DFT results

| Formula | Space group | Functional | Calculated minimum direct band gap [eV] |
|---|---|---|---|
| CsSn(CO3)F | Cm | HSE06 | 5.05 |